Computed values

Task: estimate the rev-vdW-DF2//r²SCAN+rVV10 result for H2 adsorbed on a full inhibitor layer of acetic acid (bound by AcOH + NH2* → C2H3O2* + NH3; 4.3 per nm²) on amorphous Si3N4, surface groups: 4.3 NH2/nm² + 4.3 NH/nm² (supercell area of 1.16 nm²) (remark: r2SCAN+rVV10 missed its lab check on layers' densities and losses; one patch of a glass that a learned potential made; the slab has a lower form).
Answer: molecular adsorption energy (negative if bound) -0.10 eV

Q: What does HSE06-D3(BJ)//r²SCAN+rVV10 give for MoCl5 adsorbed on a full inhibitor layer of 1,2,4-triazole (bound by triazole + OH* → C2H2N3* + H2O; 3.4 per nm²) on amorphous SiO2 with 4.1 OH per nm² (1.45 nm² cell) (remark: not checked against measurements; one patch of a glass that a learned potential made; the slab has a lower form)?
A: The molecular adsorption energy (negative if bound) is -1.52 eV.

Q: What does optB88-vdW//r²SCAN+rVV10 give for (benzene)(1,3-cyclohexadiene)ruthenium adsorbed on a full inhibitor layer of bis(dimethylamino)dimethylsilane (bound by SiMe2(NMe2)2 → SiC6H17N2* + ½ H2; 1.9 per nm²), less one molecule per cell, on pristine Ru(0001) (supercell area of 1.57 nm²) (remark: not checked against measurements)?
A: The molecular adsorption energy (negative if bound) is -1.68 eV.

Task: estimate the optB88-vdW//r²SCAN+rVV10 result for bis(ethylcyclopentadienyl)ruthenium adsorbed on a full inhibitor layer of 3-hexyne (bound by hexyne + H* → C6H11*; 2.5 per nm²), less one molecule per cell, on amorphous HfO2 with 6.7×10¹⁴ OH/cm² (supercell area of 1.19 nm²) (remark: not checked against measurements; crowded by its periodic images; one patch of a glass that a learned potential made).
Answer: molecular adsorption energy (negative if bound) -1.29 eV